Computed values

According to DD-RSH-CAM, Sn3S2Se4 (P3m1) (+1% uniaxial strain along [0001], other dimensions held) has a computed electronic band gap of 1.50 eV.